Computed values

When ordered Pb₄CdSe₀.₅S₂.₅Te₂ (space group Cm, No. 8) is calculated with r²SCAN (remark: doubtful: the cells may differ in a second way, such as a distortion that only some of them made, so their differences needn't come from the stated change), the energy relative to the composition-weighted average of Pb₄CdSe₃Te₂ and Pb₄CdS₃Te₂ in their R3̄m forms is -0.659 meV/atom.